First-principles data

## bixbyite In2O3, Mg_In-Mg_In, charge 0, on the In site with 6 O at 2.13 to 2.23 Å, atom: Mg with 5 O at 1.98 to 2.15 Å, part of the defect
PBEsol ΔSCF on r2SCAN geometries results
remark: such values missed their lab check, which had only other elements; the frozen core may make Mg's shifts 10 to 20% too large
Mg 2p core-level binding energy shift relative to substitutional Mg on the In site in charge state -1: 0.31 eV

## monoclinic ZrO2, Mg_Zr-Mg_Zr, charge -2, atom: Mg with 7 O at 2.03 to 2.34 Å, part of the defect
r2SCAN ΔSCF results
remark: such values missed their lab check, which had only other elements; the frozen core may make Mg's shifts 10 to 20% too large
Mg 2p core-level binding energy shift relative to substitutional Mg on the Zr site in charge state -2: 0.20 eV
initial-state Mg 2p binding-energy shift with respect to the Mg_Zr defect with charge -2: 0.20 eV
final-state screening term in ΔEB(Mg 2p) relative to Mg_Zr(q = -2): 0.00 eV

## 4H-SiC, Mg_Si-O_i, 4H polytype, charge 0, on the C site with 4 Si at 1.88 to 1.90 Å and the Si site with 4 C at 1.88 to 1.89 Å, atom: Mg with 1 O at 1.97 Å and 4 C at 2.03 to 2.41 Å, part of the defect
HSE06 ΔSCF on r2SCAN geometries results
remark: such values missed their lab check, which had only other elements; the frozen core may make Mg's shifts 10 to 20% too large
Mg 2p core-level binding energy shift relative to substitutional Mg on the Si site in charge state -2: 1.68 eV

## h-BN [P6_3/mmc, no. 194], B_N-Mg_B, at the measured lattice, charge +3, atom: Mg with 3 N at 2.11 to 2.19 Å and 4 B at 2.36 to 2.57 Å, part of the defect
HSE06 ΔSCF on r2SCAN geometries results
remark: such values missed their lab check, which had only other elements; the frozen core may make Mg's shifts 10 to 20% too large
Mg 2p core-level binding energy shift relative to substitutional Mg on the B site in charge state -1: 7.27 eV

## Cu2O [Pn-3m, no. 224], Mg_Cu-Vac_O, charge -1, atom: Mg with 4 O at 1.90 to 2.06 Å, part of the defect
HSE06 ΔSCF on r2SCAN geometries results
remark: such values missed their lab check, which had only other elements; the frozen core may make Mg's shifts 10 to 20% too large
Mg 2p core-level binding energy shift relative to substitutional Mg on the Cu site in charge state +1: -2.07 eV